Simulation summary

Sc2InAlGaN5 (space group Cm) | PET-MAD-S 1.6 (machine-learned potential) | transverse wave speed c_T in a polycrystalline solid: 4.526 km/s | Debye temperature Θ_D from the average sound velocity: 682.2 K
Cs2HgClBr3 (space group Immm) | LDA | transverse wave speed c_T in a polycrystalline solid: 1.126 km/s | Debye temperature Θ_D from the average sound velocity: 115.1 K
Al2Co3 (space group R-3m, rhombohedral) | PBEsol | transverse wave speed c_T in a polycrystalline solid: 2.769 km/s | Debye temperature Θ_D from the average sound velocity: 401.5 K
InAl3Mg2Se8 (space group R-3m, rhombohedral) | PET-OMAD-S (machine-learned potential) | transverse wave speed c_T in a polycrystalline solid: 2.351 km/s | Debye temperature Θ_D from the average sound velocity: 276.0 K
LuSc2S4 (space group C2/m) | SevenNet-l3i5 (machine-learned potential) | transverse wave speed c_T in a polycrystalline solid: 2.767 km/s | Debye temperature Θ_D from the average sound velocity: 330.1 K
Hg6Se4TeS (space group Cm) | r2SCAN | transverse wave speed c_T in a polycrystalline solid: 1.310 km/s | Debye temperature Θ_D from the average sound velocity: 141.8 K
AuCo3FeTi (space group R3m, rhombohedral) | MACE-MPA-0 (machine-learned potential) | transverse wave speed c_T in a polycrystalline solid: 2.706 km/s | Debye temperature Θ_D from the average sound velocity: 385.2 K
Mn6Bi3Se2S (space group C2/m) | SevenNet-l3i5 (machine-learned potential) (remark: not the ground state) | transverse wave speed c_T in a polycrystalline solid: 1.632 km/s | Debye temperature Θ_D from the average sound velocity: 198.8 K
Al4PAs2Sb (space group I-4, tetragonal) | PBEsol | transverse wave speed c_T in a polycrystalline solid: 3.230 km/s | Debye temperature Θ_D from the average sound velocity: 373.0 K
ScLuCsF7 (space group Amm2, orthorhombic) | SevenNet-0 (machine-learned potential) | transverse wave speed c_T in a polycrystalline solid: 2.652 km/s | Debye temperature Θ_D from the average sound velocity: 347.7 K
Cs2ZrBr3Cl3 (space group P1) | PET-OMAD-S (machine-learned potential) | transverse wave speed c_T in a polycrystalline solid: 1.153 km/s | Debye temperature Θ_D from the average sound velocity: 120.0 K
NbTiGe (space group Pmm2, orthorhombic) | PBEsol | transverse wave speed c_T in a polycrystalline solid: 2.723 km/s | Debye temperature Θ_D from the average sound velocity: 359.9 K
GaHg2AgSe2S2 (space group Fmm2, orthorhombic) | PBEsol | transverse wave speed c_T in a polycrystalline solid: 1.583 km/s | Debye temperature Θ_D from the average sound velocity: 182.4 K
AlAuCs2H6 (space group Cm, monoclinic) | PBEsol | transverse wave speed c_T in a polycrystalline solid: 1.033 km/s | Debye temperature Θ_D from the average sound velocity: 127.6 K
AgBSe2 (space group C2/m, monoclinic) | PBEsol | transverse wave speed c_T in a polycrystalline solid: 1.835 km/s | Debye temperature Θ_D from the average sound velocity: 226.8 K
Rh9VHf2 (space group P-3m1, trigonal) | SevenNet-0 (machine-learned potential) | transverse wave speed c_T in a polycrystalline solid: 2.197 km/s | Debye temperature Θ_D from the average sound velocity: 299.9 K